- SrPbHf₂S₄O₂ (Imm2): HSE06 (remark: doubtful: it includes the strain energy of another functional's geometry) enthalpy of mixing ΔH_mix from the Imm2 end members SrPbHf₂O₆ and SrPbHf₂S₆ 0.765 meV per atom